Computed values

Compound & Space group & Case & Method & Remark & Net magnetic moment [μB per atom] & experiment \\
\hline
SbVSe4 & P2/m & two-dimensional crystal, 2-layer & optB86b-vdW & - & 0.0 & - \\
CdNiO2 & - & sheet & PBEsol & - & 0.4 & - \\
Ni & - & thin film exposing the (001) face, thickness t ≈ 9 Å & PBEsol & - & 0.7 & - \\
Mn2Fe3 & C2/m & (001) surface plane, slab thickness = 8.8 Å & PBEsol & - & 2.1 & - \\
Fe2TeO6 & P42/mnm & (001) surface plane, slab thickness = 17.9 Å & PBE & not the ground state & 0.9 & - \\
MoCoSi & F-43m & (110) surface plane, slab thickness = 9.7 Å & RPBE & - & 0.0 & - \\
Fe & Im-3m & (110) surface, 13.6 Å film & WC & - & 2.1 & - \\
Fe2Ni3 & - & thin film exposing the (100) face, ≈7-Å-thick layer, film plane {211} in the underlying cubic frame, outermost Ni exchanged for Pd & r²SCAN & - & 1.6 & - \\
Co & - & thin film exposing the (111) face, ~8 Å thick, outermost Co replaced by Au & AM05 & - & 0.8 & - \\
MnFe2O4 & Fd-3m & - & PBE & - & 1.0 & saturation moment per atom 0.714 μB (spinel) \\
PdCo2 & P63/mmc & (10-10) surface plane, slab thickness = 10.9 Å & PBE & - & 1.4 & - \\
CoH & Fm-3m & - & PBEsol & - & 0.6 & - \\
FeCoNi2B2 & Fmm2 & - & PBE & - & 0.5 & - \\
NiFe & C2/m & (100) surface, 4.1 Å film & PBE & - & 1.7 & - \\
VPtSi & F-43m & (110) surface plane, slab thickness = 10.2 Å & revPBE & doubtful & 0.2 & - \\
MnCoP & Pnma & (010) surface, 6.8 Å film & r²SCAN & - & 1.2 & - \\
CrAlO2Cl2 & Pmm2 & sheet, 2 layers & r²SCAN & - & 0.5 & - \\
Co2Cu2Al & Imm2 & (110) surface plane, slab thickness = 8.3 Å & LDA & - & 0.5 & - \\
MnZn & Pm-3m & (110) surface, 10.4 Å film & PBEsol & - & 1.6 & - \\
Rb2ZnNiCl6 & P-3m1 & - & HSE06 & - & 0.2 & - \\
β-FeB & - & (001) surface plane, slab thickness = 8.0 Å & LDA & - & 0.8 & - \\
CrSn2 & - & thin film exposing the (0001) face, thickness t ≈ 10 Å & PBE & - & 1.0 & - \\
Li2MnCoAs2 & P-4m2 & (001) surface plane, slab thickness = 18.7 Å & LDA & doubtful & 0.2 & - \\
CoFe & P-6m2 & (11-20) surface plane, slab thickness = 8.7 Å & PBEsol & - & 2.2 & - \\